When the reaction [C2F3O2]* + Ru(EtCp)2 → EtCp* + [C2F3O2]Ru(EtCp) (Ru(EtCp)2 = bis(ethylcyclopentadienyl)ruthenium) at a full inhibitor layer of CF3COOH (bound by CF3COOH + OH* → C2O2F3* + H2O; 3.4 per nm²), less one molecule per cell, on OH-terminated amorphous SiO2 (4.1 OH nm⁻²) (1.45 nm² cell, gas at 10 Pa) is calculated with transition-state theory on HSE06-D3(BJ)//r2SCAN+rVV10 (remark: not checked against measurements; a higher saddle may lie on the way; from a constrained structure, not a true saddle; one patch of a glass that a learned potential made; the slab has a lower form; with estimated vibrations), the log10 of the rate constant of the reaction from the adsorbed state in s⁻¹ (250 °C) is -15.6.
When the reaction HfCl4 → HfCl3* + Cl* on clean Ru(0001) surface (1.01 nm² cell, gas at 10 Pa) is calculated with transition-state theory on r2SCAN+rVV10 (remark: this method missed its lab check on sticking probabilities; the saddle may be that of another motion), the Arrhenius activation energy of the reaction from the adsorbed state (250 °C) is 0.09 eV, the log10 of the prefactor of the reaction from the adsorbed state in s⁻¹ (250 °C) is 12.7, the log10 of the rate constant of the reaction from the adsorbed state in s⁻¹ (250 °C) is 11.7, the log10 of the reverse rate constant in s⁻¹ (250 °C) is 11.6 and the log10 of the forward rate per site in s⁻¹, ignoring the reverse reaction (250 °C) is 4.1.
When the reaction Ti(NH2)CpCl* → TiCpCl* + NH2* on N/Ti-terminated TiN(100) is calculated with r2SCAN+rVV10//rev-vdW-DF2 (remark: this method puts whole depositions too far uphill), the reaction energy (each species adsorbed separately) is 1.11 eV.
We ran r2SCAN+rVV10 on polar orthorhombic (Pca21) HfO2 ((011) film at 0% biaxial strain) and found that its mean Bader charge of Hf is 2.73 e and its mean Bader charge of O is -1.37 e.
We ran DFT-HSE06 on Y4C5 (space group Pbam) (r2SCAN structure, axes c < a < b) and found that its product ρλ of resistivity and mean free path (constant mean free path, along a) is 26.7 ×10⁻¹⁶ Ω m², its product ρλ of resistivity and mean free path (constant mean free path, along b) is 25.6 ×10⁻¹⁶ Ω m², its product ρλ of resistivity and mean free path (constant mean free path, along c) is 16.1 ×10⁻¹⁶ Ω m² and its product ρλ of resistivity and mean free path (constant mean free path, from the conductivity's mean over directions) is 21.6 ×10⁻¹⁶ Ω m².
When Zn_Ga–Ga_Zn in InGaZnO4 (space group P2/m) (Ga and Zn ordered in rows, charge 0, atom: Ga with 5 O at 1.86 to 2.09 Å, part of the defect) is calculated with HSE06 ΔSCF on r2SCAN geometries (remark: such values missed their lab check, which had only other elements), the core-level Ga 2p binding-energy shift (relative to the perfect crystal) is 0.14 eV.
When a free-standing (101) film of 5 cation layers cut from tetragonal (P42/nmc) Hf0.5Zr0.5O2 (indexed on a 3.6 × 3.6 × 5.2 Å cell, Hf and Zr in alternate planes, with 4 × (O replaced by NH) on each face per 45 Å² cell) is calculated with r2SCAN+rVV10 (remark: not checked against measurements; sensitive to the arrangement of H), the mean bond length of O bound to 4 cations (at the face with the lower vacuum level) is 2.20 Å and the mean Bader charge of O bound to 4 cations (at the face with the lower vacuum level) is -1.35 e.
When a free-standing α-Al2O3(0001) slab (corundum, R-3c) with 8 cation layers (indexed on a 4.8 × 4.8 × 13.0 Å cell, with 1 × (O added as a peroxide) on each face per 20 Å² cell) is calculated with r2SCAN+rVV10 (remark: not checked against measurements), the mean bond length of O bound to 3 cations (at the surface) is 1.79 Å, the mean Bader charge of O bound to 3 cations (at the surface) is -1.64 e, the mean bond length of peroxide O bound to 1 cation (at the surface) is 1.78 Å, the mean Bader charge of peroxide O bound to 1 cation (at the surface) is -0.68 e, the mean bond length of peroxide O bound to 3 cations (at the surface) is 1.88 Å and the mean Bader charge of peroxide O bound to 3 cations (at the surface) is -1.03 e.
When an In atom (bonded to 5 O; 3.87 Å from the defect) at interstitial H (charge +1; as a hydroxyl; nearest metals Zn at 2.6 Å, In at 2.7 Å, Zn at 2.8 Å, In at 2.9 Å and In at 3.2 Å) in a-InZnO (In:Zn = 5:1) is calculated with LAK on r2SCAN geometries (remark: such values missed their lab check, which had only other elements; a learned potential made the glass), the quadrupole coupling C_Q of ¹¹⁵In is -142 MHz.
When the H-elimination step cyclo[C(CH2CH3)CH2CH2CH2CH2CH2]* → cyclo[C(CH2CH3)CH2CH2CH2CH2CH]* + H* on an Mo(111) slab is calculated with harmonic transition-state theory on r2SCAN+rVV10//rev-vdW-DF2 (remark: the same calculation in rev-vdW-DF2 missed its lab check on barriers), the log10 of the forward rate constant in s⁻¹ (200 °C) is 11.0, the log10 of the forward rate constant in s⁻¹ (300 °C) is 11.3, the log10 of the forward rate constant in s⁻¹ (400 °C) is 11.5 and the log10 of the backward rate constant in s⁻¹ (300 °C, per site at unit coverages) is 4.9.
We ran r2SCAN+rVV10 on t-phase ZrO2 (space group P42/nmc) with 3.12 cation% La and 3.12 cation% Ta (stress-free, one quasi-random Zr30LaTaO64 cell) and found that its effective coordination number of La is 7.8, its mean bond length of La is 2.397 Å, its effective coordination number of Zr is 6.6, its mean bond length of Zr is 2.153 Å, its effective coordination number of Ta is 4.4 and its mean bond length of Ta is 1.935 Å.
When tetragonal (P42/nmc) Hf0.5Zr0.5O2 with Sc on 18.8% of the cation sites and compensating vacancies on 4.69% of the O sites (stress-free, one quasi-random Hf13Zr13Sc6O61 cell) is calculated with DFT (LDA) (remark: not checked against measurements; nearer to cubic than to tetragonal), the mean optical permittivity is 5.27.
When the gas-phase reaction BiCl → Bi + Cl is calculated with ωB97M(2)//PBE0-D3(BJ) (remark: not checked against measurements; spin-orbit coupling is treated only roughly), the bond dissociation enthalpy at 298 K is 291.0 kJ/mol.
We ran DFT-r2SCAN on GaAs (space group F-43m) (in shear on (111) along [11-2], other stresses relaxed) and found that its volume change (at 21% shear strain) is -0.8 %, its volume change (at 24.5% shear strain) is -1.1 %, its volume change (at 28% shear strain) is -1.6 %, its volume change (at 31.5% shear strain) is -2.3 %, its volume change (at 35% shear strain) is -2.9 % and its volume change (at 38.5% shear strain) is -3.7 %.
When gaseous Co(O)H2⁻ (triplet, anion of: dihydridooxocobalt) is calculated with PBE0-D3(BJ)//ωB97X-D3(BJ) (remark: the singlet is spin-contaminated, so the true gap is probably about twice this; a ground state's spin is unsure), the electronic energy of the singlet relative to the triplet is 0.45 eV.
When beta-YAl3 (space group R-3m) (r2SCAN structure) is calculated with LAK + Boltzmann transport with a constant mean free path (remark: not checked against measurements), the transverse orbital magnetoresistance Δρ/ρ (averaged over three axes, with field times mean free path at 100 T nm) is 2.8 %, the transverse orbital magnetoresistance Δρ/ρ (averaged over three axes, with field times mean free path at 1000 T nm) is 66 %, the longitudinal orbital magnetoresistance Δρ/ρ (averaged over three axes, with field times mean free path at 100 T nm) is 1.5 % and the longitudinal orbital magnetoresistance Δρ/ρ (averaged over three axes, with field times mean free path at 1000 T nm) is 34 %.
We ran PBE0-D3(BJ) on the gas-phase reaction Al(CH3)I2 → AlI + CH3I and found that its magnitude of the transition state's imaginary frequency is 876 cm-1, its Al-C distance in the transition state (breaking bond) is 2.62 Å, its Al-I distance in the transition state (breaking bond) is 2.729 Å and its C-I distance in the transition state (forming bond) is 2.58 Å.
We ran harmonic transition-state theory on RPBE//rev-vdW-DF2 on the reaction Mo(N(CH3)2)(NH2)* → Mo(N(CH3)2)(NH)* + H* on Mo/N-terminated β-Mo2N(001) and found that its log10 of the forward rate constant in s⁻¹ (200 °C) is 1.4, its log10 of the forward rate constant in s⁻¹ (300 °C) is 3.5, its log10 of the forward rate constant in s⁻¹ (400 °C) is 5.0 and its log10 of the backward rate constant in s⁻¹ (300 °C, per site at unit coverages) is 1.7.
We ran transition-state theory with Eckart tunneling on PBE0-D3(BJ)//ωB97X-D3(BJ) on the gas-phase reaction Hf(CH3O)3Cp + C6H5OH → Hf(OC6H5)(CH3O)2Cp + CH3OH (second reactant: a molecular model of a phenolic hydroxyl; surface modeled: an oxidised carbon mask, or a resist) (remark: not checked against measurements; overstated, as the saddle lies below the reactants) and found that its log10 of the rate constant in cm³ molecule⁻¹ s⁻¹ (100 °C, high-pressure limit) is -14.2, its log10 of the rate constant in cm³ molecule⁻¹ s⁻¹ (200 °C, high-pressure limit) is -14.7, its log10 of the rate constant in cm³ molecule⁻¹ s⁻¹ (300 °C, high-pressure limit) is -15.1 and its log10 of the rate constant in cm³ molecule⁻¹ s⁻¹ (400 °C, high-pressure limit) is -15.3.
When the gas-phase dissociation AlCl2(SMe) → AlCl(SMe) + Cl is calculated with ωB97M-V//ωB97X-D3(BJ) (remark: not checked against measurements), the bond dissociation energy at 0 K is 5.07 eV.
We ran DFT-r2SCAN on N_O–F_O in monoclinic ZrO2 (space group P21/c) (in its lowest form at each charge) (remark: the pair may not be bound; the supercell may bias an open shell's anisotropy; not checked against measurements) and found that its lowest principal value of the elastic dipole (positive if it expands the crystal) (charge +3, Fermi level at the valence band top) is -1.4 eV, its middle principal value of the elastic dipole (positive if it expands the crystal) (charge +3, Fermi level at the valence band top) is 8.3 eV and its highest principal value of the elastic dipole (positive if it expands the crystal) (charge +3, Fermi level at the valence band top) is 10.8 eV.
When a Ga atom (bonded to 5 O; 3.59 Å from the defect) at an O vacancy holding one H (charge -1; as H on metal; the missing O was bonded to 3 Ga; nearest metals Ga at 1.6 Å, Ga at 1.9 Å, Ga at 2.4 Å, Ga at 3.2 Å and Ga at 3.5 Å) in amorphous Ga2O3 is calculated with DFT-r2SCAN (remark: such values missed their lab check; a learned potential made the glass; metals trap two of the electrons, and in HSE06 such forms are almost never as stable as charge +1), the quadrupole coupling C_Q of ⁷¹Ga is -28.4 MHz and the field-gradient asymmetry η is 0.38.
We ran HSE06-D3(BJ)//r2SCAN+rVV10 on the etch step (*Ge)(*Si)(*SiH)SiH + HCl(g) → (*Si)(*SiH)SiHCl + *GeH (HCl breaking the Si-Ge back bond; Ge in place of one of the site's Si neighbours) on Si(100)-(2×1), with one H on each dimer atom (1.18 nm² cell) (remark: r2SCAN+rVV10 missed its lab check on barriers; a lower path may exist) and found that its activation barrier (from the adsorbed state) is 1.44 eV, its transition-state energy (relative to the separated reactants) is 1.21 eV, its reverse barrier is 1.27 eV and its overall barrier (largest rise from any state to a later one) is 1.44 eV.
We ran B2GP-PLYP-D3(BJ)//ωB97X-D3(BJ) on the gas-phase dissociative electron attachment e⁻ + Al(iPr)Cl2 → AlCl2 + iPr⁻ (remark: not checked against measurements) and found that its thermochemical threshold energy at 0 K is 3.42 eV.